First-principles data

HfCoGe2 [P4/nmm, tetragonal], (110) plane strained biaxially by +1.5%; hybrid DFT (HSE06); strain energy per atom 6.728 meV atom⁻¹; mean in-plane stress (negative in compression) 4.533 GPa
Mg2CdZnO4 [R3m, rhombohedral], +1% axial strain in the [0001] direction; DFT (r2SCAN); strain energy per atom 0.837 meV atom⁻¹; σ_uniaxial (tensile > 0) 2.756 GPa